We ran DD-PBE0 on HSE06 geometries on Sc on Hf's site next to a vacancy of O in HfO2 in Pca21 (charge +2, spin 1/2, on the O site with 3 Hf at a mean 2.10 Å, about C1 symmetry) (remark: the electron may be partly the host's own) and found that its net spin magnetization summed over all Hf sites is -0.03 electrons, its net spin magnetization summed over all O sites is 1.03 electrons and its net spin magnetization summed over all Sc sites is -0.01 electrons. When a surface Ta atom (bonded to 4 N, and to C of the adsorbate; 0.7 Å below the adsorbate-free surface's top heavy atom; one of 2 alike) beside reacted CF (split into C (on N and Ta) and F (on Ta)) on uncovered, distorted (100) face of TaN in its cubic phase (adsorbate coverage of 0.65 per nm²) is calculated with r2SCAN+rVV10 (remark: the thin slab distorts; the surface is metastable, as it has a lower form; other products may be lower), the distance from Ta to its nearest bonded N neighbour is 2.13 Å, the longest Ta–N bond length is 2.28 Å and the Ta–C bond length to the adsorbate is 2.16 Å. We ran hybrid DFT (HSE06) on the C(O)-Si(Al) complex in α-Al2O3 in R-3c (charge +2, spin 1/2, about C1 symmetry, nucleus: O with 3 Al at 1.88 to 2.00 Å and 1 Si at 1.92 Å, 2.75 Å from the atom with the most spin) and found that its Fermi contact hyperfine coupling a_iso of ¹⁷O is -10.7 MHz, its anisotropic ¹⁷O hyperfine coupling constant b (A∥ = a + 2b) is -3.45 MHz, its e²qQ/h for ¹⁷O is 3.10 MHz, its EFG asymmetry (Vxx − Vyy)/Vzz is 0.52, its integrated spin magnetization in the atom's Voronoi volume is 0.019 electrons and its spin-up minus spin-down s occupation in the atom's PAW sphere is 0.001 electrons. We ran optB88-vdW//rev-vdW-DF2 on breakdown of Rh(CO)2 already adsorbed on rhodium (100) into Rh(CO)* and CO* (remark: this method puts whole depositions too far uphill) and found that its ΔE of reaction with adsorbates at infinite separation is 0.18 eV. We ran r2SCAN+rVV10 on a shorted capacitor of wurtzite Al0.75Sc0.25N (0001) between V(110) electrodes (8 cation planes thick, ordered alloy with zigzag chains of the rarer cation, bcc V strained to fit the film, single domain, at the interface that the polarization points away from) (remark: not checked against measurements; the electrode is strained by up to 5.3%; an interface reacted) and found that its areal density of Sc(film)–V(electrode) contacts is 13.9 per nm², its length of the shortest contact between scandium in the film and vanadium in the electrode is 2.59 Å and its mean contact distance between the film's scandium and the electrode's vanadium atoms is 3.19 Å. We ran a mean-field microkinetic model on RPBE//rev-vdW-DF2 (worse than guessing on published processes) on thermal ALD Mo2N from MoF6 + (CH3)2NNH2 (in that order) on Mo/N-terminated β-Mo2N(001) (doses: 10 Pa for 2 s then 100 Pa for 10 s, with 5 s purges) (remark: this model missed its lab check; the model lacks some of a nitride's states, so a lack of growth may be false; no growth of Mo2N, with solid MoF3 favoured; that may be false, as this functional puts deposition too far uphill) and found that its net growth per cycle (GPC) of Mo at 100 °C is 0.00 atoms/nm², its net growth per cycle (GPC) of N at 100 °C is 0.00 atoms/nm², its net growth per cycle (GPC) of Mo at 200 °C is 0.00 atoms/nm², its net growth per cycle (GPC) of N at 200 °C is 0.00 atoms/nm², its net growth per cycle (GPC) of Mo at 300 °C is 0.00 atoms/nm² and its net growth per cycle (GPC) of N at 300 °C is 0.00 atoms/nm². When the reaction AlH2(acac)* → AlH(acac)* + H* on Al-terminated NiAl(100) (acac: acetylacetonate) is calculated with rev-vdW-DF2 (remark: this method missed its lab check), the saddle-point energy with respect to the gaseous reactant is -3.35 eV. We ran r2SCAN + harmonic transition-state theory on nitrogen vacancy near the Al2O3/GaN(0001) interface (3.5 Å into the GaN from interface 2, the N face, (000-1), of GaN against Al2O3, total charge +2, reaction: H in the N vacancy → the vacancy + H on a nearby anion) (remark: one path at one site in one model; only H's modes are counted; no tunnelling; not checked against measurements) and found that its factor by which the forward reaction is faster with hydrogen than with deuterium at 125 °C is 1.1, its factor by which the forward reaction is faster with hydrogen than with deuterium at 400 °C is 1.3, its ratio of reverse rate constants for H and D, kr(H)/kr(D), at 125 °C is 4.2 and its ratio of reverse rate constants for H and D, kr(H)/kr(D), at 400 °C is 2.5. When an Al atom (in AlClHO; bonded to O and Cl, and to 2 O of the surface) of the adsorbed product of the step O-AlMeCl* + H2O → O-AlCl(OH)* + CH4 (earlier: AlMe2Cl monomer binds at O-H and loses Me as CH4) on (0001)-oriented hexagonal La2O3 with a hydroxylated surface carrying 10.0 OH sites per nm² (adsorbate coverage of 0.83 per nm²) is calculated with HSE06 ΔSCF on r2SCAN+rVV10 geometries (remark: not checked against measurements; one of several forms of this termination; the surface is metastable, as it has a lower form; the product may have lower forms; a little less sure, as it converged slowly), the Al 2p3/2 core-level shift (CLS) referenced to Al coordinated by 2 C and Cl in the free AlMe2Cl molecule is -3.01 eV. We ran DFT (PBEsol) on the band of the O-C stretch of CH bonded to two C and O (mixed with the C-C stretch of CH3 bonded to C; rock of CH3 bonded to C; one mode per cell) at the reacting site after the step AlMe2(OiPr) → AlMe(OiPr)* + Me* on pristine Ru(0001) slab (supercell cross-section 1.0 nm²) (remark: such values missed their lab check in r2SCAN+rVV10; the product may have lower forms) and found that its harmonic frequency is 932 cm-1. When the Rh(La) defect in rhombohedral LaAlO3 is calculated with hybrid DFT (HSE06) (remark: less sure for a partly filled d or f shell; r2SCAN misplaces the host's 4f levels; a charge may not be stable; the host's gap may be too narrow), the transition level ε(3+/2+) measured from the VBM is 0.14 eV, the transition level ε(3+/2+) measured down from the CBM is 5.34 eV, the transition level ε(2-/3-) measured from the VBM is 5.21 eV and the transition level ε(2-/3-) measured down from the CBM is 0.26 eV. When interstitial H near the interface of SiO2 on relaxed Si0.25Ge0.75(001) (site 8.6 Å into the Si0.25Ge0.75 layer from interface 1, +1 charge state bonded to 1 Ge + 1 Si, -1 charge state bonded to 1 Si) is calculated with hybrid DFT (HSE06) (remark: one site in one model; this method missed its lab check), the isotropic 73Ge hyperfine splitting constant of the atom bearing the most spin density, in the 0 charge state is -94.8 MHz. We ran r2SCAN on HSE06 geometries on Al on Si's site next to Al on Si's site in Si2N2O in Cmc21 (charge 0, spin 1, about C1 symmetry, nucleus: O with 2 Si at 1.61 to 1.64 Å, 4.54 Å from the atom with the most spin) (remark: in a test radical the isotropic part was over 25% off the all-electron value) and found that its Fermi contact hyperfine coupling a_iso of ¹⁷O is -4.76 MHz and its anisotropic ¹⁷O hyperfine coupling constant b (A∥ = a + 2b) is -2.44 MHz. We ran harmonic transition-state theory on r2SCAN+rVV10//rev-vdW-DF2 on the surface step BH2OC(CH3)(CHC(CH3)(O))* → BHOC(CH3)(CHC(CH3)(O))* + H* on the Ir(100) surface (remark: the same calculation in rev-vdW-DF2 missed its lab check on barriers; no saddle was found on the path) and found that its log10 of the reverse rate coefficient in s⁻¹ per surface site at 300 °C, for unit coverages of the reacting species is 7.6 and its log10 of the reactive uptake coefficient per gas-surface collision at T = 300 °C is 0.0. When a freestanding 2.4-nm-thick (111)-oriented thin film of Al2Sc in Fd-3m (21-atomic-layer slab, both surfaces Al-terminated, unrelaxed spacing of 1.64 Å to the subsurface Sc layer, T = 300 K, transport along [10-1]) is calculated with PBEsol on rescaled r2SCAN geometries (remark: not checked against measurements), the ballistic conductance per unit width is 13.8 G₀/nm, the Sharvin conductance per unit area is 0.446 ×10¹⁵ S/m², the ballistic conductance per unit area relative to bulk is 0.818 and the σ/σ_bulk in the constant relaxation time approximation with τ = τ_bulk is 0.637. We ran PBEsol with a finer k-mesh on r2SCAN+rVV10 geometries on a shorted capacitor of polar (Pca21) ZrO2 (001) between Mo(110) electrodes (8 cation planes thick, bcc Mo strained to fit the film, abrupt single-domain model, polarization counted from cubic fluorite, with 1/2 O removed and 1/2 N added for each outermost cation at its top interface, polarized toward the top interface) (remark: not checked against measurements; includes any change in the interface's reconstruction) and found that its energy change from the stoichiometric interface (relative to O2 and N2 at 0 K, uncorrected) is 1.82 eV per O replaced.